1. orthorhombic TaNb2W4Mo (#47), Ti on the Nb site, 1 in 8: PET-MAD-S 1.6 (machine-learned potential) substitution energy -0.22 eV
2. Fe5Pd7 (C2/m), (100) surface, 19.8 Å film: DFT (LDA) (remark: doubtful: it includes the strain energy of another functional's geometry) surface energy 2.67 J/m2
3. Sr2LaTe3, (11-20) surface slab, about 9 Å thick ({110} on the underlying cubic axes): DFT-HSE06 (remark: doubtful: this k-mesh is coarse for a metal) work function 2.71 eV
4. tetragonal ordered Ba0.8Sr0.2Zn (#123): rev-vdW-DF2 (remark: doubtful: it includes the strain energy of another functional's geometry) formation energy -0.23 eV/atom
5. KHSe3 (P-1), (001) surface, 18.9 Å film: PET-OMat-S (machine-learned potential) surface energy 0.11 J/m2
6. monoclinic WAlO4 (#12), Zn on the Al site, 1 in 8: DFT-r2SCAN lattice constant a 9.139 Å, lattice constant b 5.767 Å, lattice constant c 4.574 Å, mean distance from the doped site to its 6 nearest neighbours 2.049 Å, change in volume per atom 1.404 %
7. monoclinic Pd7InSb2As2 (#12): optB88-vdW density of states within about 0.4 eV of the Fermi level 0.348 states/eV per atom
8. tetragonal Pt8Cu (#139): DFT-PBEsol bulk modulus 276 GPa
9. rhombohedral Ta2PdC (#166), neutral vacancy on the Ta sublattice, 28-atom cell, from the pure elements: PET-OMat-S (machine-learned potential) formation energy 2.94 eV
10. tetragonal BeNa2SnSe4 (#121): DFT-PBEsol calculated band gap 0.30 eV
11. cubic MgCu5 (#216), Zn on the Mg site, 1 in 4: DFT-HSE06 substitution energy 0.60 eV
12. hexagonal CdTe, Be on the Cd site, 1 in 18: DFT-r2SCAN substitution energy 0.51 eV